Computed values

Calculations on spinel Co₃S₄ with r²SCAN yield a K_0 of 107 GPa.

Calculations on SnPd₉Rh₄Co₆ (P4/mmm, tetragonal) with r²SCAN yield a mass density of 11.03 g/cm^3, a signed distance to the hull of all other phases (positive above) of 29 meV atom⁻¹, a cohesive energy E_c of 4.61 eV/atom and a density of states at the Fermi level of 0.75 per eV per atom.

With r²SCAN, we obtain for HfZr4C4 (P-1) a formation energy of -0.97 eV/atom.

Calculations on Nb₃TaAl₄O₁₆ (P2, monoclinic) with r²SCAN yield a mass density of 5.90 g/cm^3, a signed distance to the hull of all other phases (positive above) of 75 meV atom⁻¹ and a cohesive energy E_c of 6.67 eV/atom.

With r²SCAN+rVV10, we obtain for BiPbO₂Br (I4mm, tetragonal) a mass density of 8.69 g/cm^3 and a cohesive energy E_c of 3.94 eV/atom.

With r²SCAN, we obtain for AlInAg₂O₄ (C2/m, monoclinic) a computed direct band gap of 1.29 eV.

Calculations on RuCaBa₂Sb₃ (Pmmm, orthorhombic) with r²SCAN yield a maximum on-site magnetic moment of 0.51 μB, a saturation magnetisation μ_0M_s of 0.00 T, a modulus of the electron spin polarization P(E_F) of 0.00 % and an energy gain of the FM state over the most stable alternative spin configuration of -11 meV per magnetic atom.

With HSE, we obtain for K4CdSbP (R3m) a computed band gap of 1.32 eV.